Computed values

[ωB97M-V//r²SCAN+rVV10] bare TiO2-terminated tetragonal SrTiO3(001), etch step *TiF3 + HF(g) → *TiF3-F + H (on 1 O), where F is shared with Ti, Sr and Sr (HF splitting its H-F bond; once the site has reacted with 3 HF), 1.21 nm² supercell (remark: not checked against measurements; the product isn't quite the equation's): reverse barrier (from an intermediate) = 1.29 eV
[RPBE//r²SCAN+rVV10] silanol-terminated SiO2(101) in the α-cristobalite structure, αOH = 4.9 OH/nm² (single silanols only), reaction O-Mn(C5H5)* + N2H4 → O-Mn(NHNH2)* + CpH (co-reactant's ligand exchange; following O-H* + MnCp2 → O-Mn(C5H5)* + CpH; the grafted Mn is bonded to one O and one OH of the surface), 1.63 nm² supercell (remark: r2SCAN+rVV10 missed its lab check on barriers; other bonds change too; the reference surface isn't in its lowest form): reverse barrier (from the adsorbed products) = 0.46 eV, overall barrier (largest rise from any state to a later one, desorption included) = 0.83 eV
[rev-vdW-DF2//r²SCAN+rVV10] clean α-Al2O3(0001) surface, reaction AlMe2* → AlMe* + Me* (further dissociation; following AlMe3 → AlMe2* + Me*; the grafted Al is bonded to three O of the surface), 1.37 nm² supercell (remark: not checked against measurements; other bonds change too): reverse barrier = 0.39 eV
[RPBE//r²SCAN+rVV10] clean In0.5Ga0.5As(110), etch step *In + *AsH2 + HF(g) → *In-F + AsH3(g) (HF turning AsH2 into AsH3, with its F going to In; once the site has reacted with 2 HF), cell area 1.46 nm² (remark: not checked against measurements; a higher saddle may lie on the way; the alloy is an ordered stand-in; the barrier may be largely the molecule's release from another site; the saddle covers only a later part of the step; the saddle covers only part of the step): reverse barrier (from the adsorbed products) = 0.62 eV
[r²SCAN+rVV10] bare monoclinic WO3(001), ligand transfer O* + Hacac → O-H* + acac*, which hands acac to a top W atom (originally bonded to 5 O), 1.08 nm² cell (remark: not checked against measurements; a higher saddle may lie on the way; a lower path may exist; its electronic state is in doubt; other bonds change too; the saddle covers only part of the step; the saddle may be that of another motion): reverse barrier = 0.09 eV
[RPBE//r²SCAN+rVV10] GaN(0001), with three Cl for every four top Ga atoms, etch step *GaCl + HCl(g) → *GaCl-Cl + H (on 1 N), where Cl is shared with Ga and Ga (HCl splitting its H-Cl bond), at a site where one Ga atom starts bonded to N at 1.94, N at 1.95, N at 1.97, Cl at 2.17 Å, 1.05 nm² cell (remark: not checked against measurements; a higher saddle may lie on the way; a lower path may exist; the polar slab has an unscreened field; the saddle covers only a later part of the step; the saddle covers only part of the step): reverse barrier = 1.01 eV
[rev-vdW-DF2//r²SCAN+rVV10] fluorinated bixbyite In2O3(111), with 3.4 F per nm², ligand transfer F* + Al(CH3)3 → CH3* + AlF(CH3)2, which hands CH3 to a top In atom (originally bonded to 3 O and 3 F; already with 2 CH3 in place of as many F; already 2.7 Å from its original site), 1.78 nm² cell (remark: r2SCAN+rVV10 missed its lab check on barriers; a higher saddle may lie on the way; other bonds change too): reverse barrier (from the adsorbed products) = 2.12 eV
[r²SCAN+rVV10] clean β-Mo2N(001) surface, etch step *NH2 + *NH → *N + NH3(g) (NH3 forming from NH2 and a neighbouring NH; once the site has reacted with 3 HCl), 1.44 nm² supercell (remark: not checked against measurements; its electronic state is in doubt; r2SCAN+rVV10's magnetism here may be an artefact; the initial surface may have a lower form; the surface is metastable, as it has a lower form): reverse barrier (from the adsorbed products) = 1.69 eV
[RPBE] a Ge dangling bond (backed by three Ge) near the interface of GeO2 on Ge(111), 1.0 Å into the Ge from interface 1, total charge 0, reaction: Ge• + H2 → Ge-H + H (remark: one path at one site in one model; the released atom ends up bonded, not free; may include a change elsewhere in the stack; not checked against measurements): reverse barrier = 0.73 eV
[r²SCAN+rVV10] near-interface As dangling-bond trap with Al, Ga and In back bonds (one of each) for Al2O3 on As-terminated In0.5Ga0.5As(001), 1.1 Å into the In0.5Ga0.5As from interface 1, the upper As-terminated (001) face of In0.5Ga0.5As against Al2O3, total charge 0, reaction: As-H + H2O → As-OH + H2 (remark: one path at one site in one model; an end point may not be fully relaxed; may include a change elsewhere in the stack; more than one step, with one saddle converged; the path dips below its end; not checked against measurements): reverse barrier = 0.61 eV
[ωB97M-V//r²SCAN+rVV10] hydroxyl-covered (0001) face of hexagonal La2O3 with an areal density of 10.0 OH nm⁻², reaction OH* + NH3 → NH2* + H2O (surface group's replacement), 1.20 nm² supercell (remark: not checked against measurements; a higher saddle may lie on the way; a lower path may exist; the product isn't quite the equation's; the saddle covers only a later part of the step; the saddle covers only part of the step): reverse barrier (from the adsorbed products) = 0.02 eV
[HSE06-D3(BJ)//r²SCAN+rVV10 with a ωB97M-V cluster correction] β-Si3N4(0001) with 6.0 NH2 and 6.0 NH per nm², etch step (*N)2SiF2 + HCl(g) + NH3(g) → (*N)SiClF2 + *NH + NH3(g) (HCl breaking the Si-N back bond, with NH3 as the proton's relay; once the site has reacted with 1 HF; the site also has a dative bond to *NH2), 1.50 nm² cell (remark: r2SCAN+rVV10 missed its lab check on barriers; a higher saddle may lie on the way; other bonds change too; the saddle covers only a later part of the step; the saddle covers only part of the step): reverse barrier (from an intermediate) = 1.97 eV
[rev-vdW-DF2//r²SCAN+rVV10] bare TiN(100), reaction W(CO)6 → W(CO)5* + CO* (dissociative adsorption), 1.16 nm² cell (remark: r2SCAN+rVV10 missed its lab check on barriers; a higher saddle may lie on the way; its electronic state is in doubt; the saddle covers only a later part of the step; the saddle covers only part of the step; the saddle may be that of another motion): reverse barrier = 0.65 eV
[r²SCAN+rVV10] unpassivated, adsorbate-free Ge(001) surface, 2×1, reaction Si2H6(g) → Si2H5* + H* (dissociative adsorption; Si2H5 goes to the Ge atom and H to the B atom) at the two atoms of one dimer (bare Ge and bare B), 2.56 nm² supercell (remark: this method missed its lab check on barriers; a barrierless path may exist; one fragment hasn't reached its own site; other bonds change too): reverse barrier = 0.46 eV
[rev-vdW-DF2//r²SCAN+rVV10] Si(110) surface with each topmost Si atom bonded to one H atom, etch step (*Si)SiF3 → *SiF + SiF2(g) (SiF2 leaving; once the site has reacted with 2 HF), cell area 1.25 nm² (remark: r2SCAN+rVV10 missed its lab check on barriers; a lower path may exist; may include the relief of strain in an etched pit): reverse barrier (from the adsorbed products) = 1.11 eV
[HSE06-D3(BJ)//r²SCAN+rVV10] Ge(111), with one H on each top Ge atom, etch step (*Ge)Ge(OH)3 + H2O(g) → *GeH + Ge(OH)4(g) (H2O breaking the last Ge-Ge back bond; once the site has reacted with 2 H2O), 1.25 nm² cell (remark: r2SCAN+rVV10 missed its lab check on barriers; may include the relief of strain in an etched pit): reverse barrier (from the adsorbed products) = 1.54 eV